| Crystal | Symmetry | Functional | Remark | Highest-frequency Γ mode without LO–TO splitting [1/cm] |
|---|---|---|---|---|
| CuAlTe2 | #6 | PET-MAD-S 1.6+D3(BJ) (machine-learned potential) | without LO-TO splitting | 360 |
| ScHfP2 | #141 | DFT-PBEsol | without LO-TO splitting | 364 |